Q: What does PBEsol on HSE06 geometries give for a complex of Si incorporated on the Y sublattice and Si incorporated on the Y sublattice (Si_{Y}–Si_{Y}) in bixbyite yttrium sesquioxide (charge +1, spin 1/2, on the Y site with 6 O at a mean 2.28 Å and the Y site with 6 O at a mean 2.28 Å, about C1 symmetry, nucleus: Y with 6 O at 2.25 to 2.81 Å, 3.82 Å from the atom with the most spin) (remark: hardly checked against measurements for such a metal; this charge is never the stable one; the orbital term is left out, and may be large; the isotropic part lacks core polarization)?
A: The isotropic HFCC of ⁸⁹Y is -63.6 MHz and the Y-89 axial HFCC b (A∥ = a_iso + 2b) is -4.57 MHz.